Calculated properties

Q: What does r2SCAN on r2SCAN+rVV10 geometries give for a free-standing (100) slab of polar orthorhombic (Pca21) HfO2 with 6 cation layers (polar axis c, 1×2 cell, bare, doped with 1 La for Hf and 1 interstitial H per 51 Å² cell, dopants in the second cation layer) (remark: the same calculation in r2SCAN+rVV10 missed its lab check; includes a lasting rearrangement of the host; includes a move of the H to the surface; the doped film is only metastable with the dopants in the middle)?
A: The segregation energy relative to the film center (negative if favorable) is -0.363 eV per La.